Calculated properties

According to WC, the (11-20) surface plane of NaPdO6I (space group P312, trigonal) (10.3-Å-thick slab) (remark: doubtful: it includes the strain energy of another functional's geometry) has a surface energy of 1.4 J/m².

At the DFT-PBEsol level, FrGaSSe (space group P-1, triclinic) (remark: without LO-TO splitting) shows a highest zone-center phonon frequency of 360 cm⁻¹.

According to MACE-MPA-0 (machine-learned potential), Ti5Si (space group R32, rhombohedral) has a formation energy of -0.3 eV per atom.

According to MS2, the (100) surface plane of MgCdZnS3 (space group Imm2, orthorhombic) (7.9-Å-thick slab) has an ionization potential of 6.2 eV.